Sb on Ga's site in wurtzite GaN in P63mc (neutral, 1e20 defects/cm³) was studied in r²SCAN + T-matrix and Boltzmann transport (remark: this method missed its lab check), where its average inverse relaxation time for phonon-defect scattering at 1 THz (force-constant change ΔK only) equals 0.23 ns⁻¹, its average inverse relaxation time for phonon-defect scattering at 1.5 THz (force-constant change ΔK only) equals 1.5 ns⁻¹, its average inverse relaxation time for phonon-defect scattering at 2 THz (force-constant change ΔK only) equals 7.6 ns⁻¹, its average inverse relaxation time for phonon-defect scattering at 3 THz (force-constant change ΔK only) equals 140 ns⁻¹, its average inverse relaxation time for phonon-defect scattering at 4 THz (force-constant change ΔK only) equals 80 ns⁻¹ and its average inverse relaxation time for phonon-defect scattering at 6 THz (force-constant change ΔK only) equals 51 ns⁻¹.

wurtzite AlN alloyed with Zn and Ti at 8.33% and 8.33% of the cation sites, respectively (film orientation (0001), +1% biaxial strain, Al40Zn4Ti4N48 simulation cell, one quasi-random structure) was studied in r²SCAN+rVV10 (remark: not checked against measurements), where its stiffened longitudinal acoustic velocity along c equals 9.80 km/s.

the gas-phase reaction Ca(OiPr)2 → CaH(OiPr) + Me2CO was studied in PBE0-D3(BJ)//ωB97M-V (remark: not checked against measurements; the saddle lies below the separated products), where its single-step enthalpy barrier at 298 K equals 123.0 kJ mol⁻¹.

the reaction Ir(cyclo[CCHCHCHCH])(CO)2* → Ir(CO)2* + cyclo[CCHCHCHCH]* on Si-terminated IrSi(011) (axes b < a < c) was studied in rev-vdW-DF2, where its Ir–C distance in the transition state, breaking bond equals 3.21 angstrom, its modulus of the imaginary harmonic frequency of the transition structure on a rigid slab equals 80 cm^-1, its net atomic Bader charges summed over the adsorbate in the transition state equals -1.14 e and its ΔZPE‡ (forward) equals -0.01 eV.

Within rev-vdW-DF2//r²SCAN+rVV10, the reaction In* + 3 F* + CO(g) → In vacancy + InF3(CO)(g) at a top In atom (originally bonded to 3 O and 3 F) on fluorinated In2O3(111) surface of the bixbyite phase at a F coverage of 3.4 nm⁻² (1.78 nm^2 surface supercell) (remark: not checked against measurements) is found to have a ΔE_rxn per atom removed (overall reaction) of 5.09 eV.

Within rev-vdW-DF2, Mo(CH2CHCH2)(CO)_ads on molybdenum (111) is found to have a nearest-neighbour distance from adsorbate Mo to surface Mo of 2.59 angstrom, a d(C_ads–Mo_surf), shortest of 2.13 angstrom, a d(O_ads–Mo_surf), shortest of 2.23 angstrom, a max. Mo-C bond length (adsorbate) of 2.35 angstrom, a d_C–C of the adsorbed species of 1.45 angstrom and a C–O bond distance in the adsorbate of 1.31 angstrom.

Within r²SCAN+rVV10, GeCl4 adsorbed on clean p(2×2)-reconstructed Si(100) surface with asymmetric dimers (simulation cell cross-section 1.18 nm²) (remark: a lower, reacted state exists) is found to have an adsorption energy for molecular (undissociated) adsorption, negative if favorable of -0.45 eV.

Within r²SCAN-D4//ωB97X-D3(BJ), the reactant complex of the gas-phase reaction Hf(CH3O)3Cp + Si(NH2)4 → Hf(NHSi(NH2)3)(CH3O)3 + CpH (singlet; second reactant: a molecular model of an amino group; surface modeled: silicon nitride) (remark: not checked against measurements) is found to have an enthalpy relative to the separated reactants at 298 K of -46.0 kJ mol⁻¹.

C54 TiSi2 in Fddd (a < b < c) was studied in LAK (remark: not checked against measurements), where its ρ₀λ product along a (constant mean free path approximation) equals 10.7 ×10⁻¹⁶ Ω m², its (ρ₀λ)_b, constant mean free path equals 12.0 ×10⁻¹⁶ Ω m², its ρ₀λ product along c (constant mean free path approximation) equals 13.7 ×10⁻¹⁶ Ω m² and its directionally averaged resistivity–mean free path product, constant-λ approximation equals 12.0 ×10⁻¹⁶ Ω m².

An O vacancy (charge +1; the missing O was bonded to 1 In and 2 Ga; nearest metals Ga at 1.7 Å, Ga at 1.9 Å, In at 2.6 Å, Ga at 3.1 Å and Zn at 3.4 Å) in In-Ga-Zn oxide (amorphous, 2:1:2 metal atomic ratio) was studied in LAK on r²SCAN geometries (remark: not checked against measurements; a learned potential made the glass; this form is never the stable one in HSE06), where its rms width of the whole ESR spectrum from In, Ga and H hyperfine coupling equals 55.7 mT, its residual In, Ga and H hyperfine-induced ESR width without the dominant nucleus (SD of the full spectrum about its centre) equals 33.8 mT and its fractional spin participation ratio in a supercell of approximately 160 atoms equals 0.056.

the Si-for-Zr substitution in a metal-insulator-metal structure (TiN(111) electrodes, orthorhombic Hf0.5Zr0.5O2, 5.6 excess O per nm²) (o-phase Hf0.5Zr0.5O2, distance to outer electrode plane 3.2 Å (interface 2), site CN = 6 (O), 6.3×10¹³ cm⁻²) was studied in DFT-r2SCAN (remark: one site in one model; the oxide holds a little charge at the Fermi level; only its sign was checked against measurements), where its electron injection barrier shift (positive = EWF increase) equals -0.01 eV.

Within rev-vdW-DF2//r²SCAN+rVV10, CH3Cl adsorbed on the α-cristobalite SiO2 (101) surface (4.9 single silanols nm⁻²) (associative (non-dissociative) adsorption at 0.61 nm⁻²) (remark: the same calculation in r2SCAN+rVV10 missed its lab check) is found to have an adsorption energy E_ads (negative = exothermic) of -0.37 eV.

Within G0W0@r²SCAN + r²SCAN relaxation energies, a Rh_La center in hexagonal La2O3 (remark: less sure for a partly filled d or f shell; r2SCAN misplaces the host's 4f levels; the host's gap may be too narrow; not converged with the cell's size; not checked against measurements) is found to have an E(-/2-) - E_VBM of 3.07 eV and an E(2-/4-) - E_VBM of 4.41 eV.

Within TASK, an N dangling bond (backed by two Si) near the interface of Si3N4 on Si(001) (0.1 Å into the amorphous Si3N4 from interface 2) (remark: one site in one model; the same calculation in HSE06 missed its lab check) is found to have an effective correlation energy U (negative for negative-U behavior), charge state 0 of 1.87 eV.

Within DFT-HSE06, Ga on Zn's site next to a vacancy of Zn in InGaZnO4 in P2/m (with its cations ordered, in its lowest form at each charge) (remark: not checked against measurements) is found to have a formation energy relative to the unstrained crystal at -1.5% hydrostatic volume strain, charge -1, Fermi energy at the valence band edge of -64 meV, a formation energy relative to the unstrained crystal at +1.5% hydrostatic volume strain, charge -1, Fermi energy at the valence band edge of 44 meV, a formation enthalpy change of the defect in charge state -1 with -2% equibiaxial strain in the (001) plane, Fermi energy at the valence-band edge of 56 meV, a formation enthalpy change of the defect in charge state -1 with +2% equibiaxial strain in the (001) plane, Fermi energy at the valence-band edge of -105 meV, a strain-induced shift in formation energy for charge state q = -1 with EF at the valence band maximum, uniaxial stress along [100], ε = -1% of 6 meV and a strain-induced shift in formation energy for charge state q = -1 with EF at the valence band maximum, uniaxial stress along [100], ε = +1% of -9 meV.

Within LAK on r²SCAN geometries, an O atom (bonded to 2 Ga and 1 Zn; 2.80 Å from the defect) at an O vacancy holding one H (charge -1; as H on metal; the missing O was bonded to 1 In and 2 Ga; nearest metals Ga at 2.0 Å, In at 2.1 Å, Ga at 2.2 Å, Ga at 2.6 Å and Ga at 3.4 Å) in amorphous In-Ga-Zn oxide (In:Ga:Zn = 2:3:1) (remark: such values missed their lab check; a learned potential made the glass; it may ionize in a larger cell; metals trap two of the electrons, and in HSE06 such forms are almost never as stable as charge +1) is found to have a NQCC C_Q for ¹⁷O of 4.95 MHz.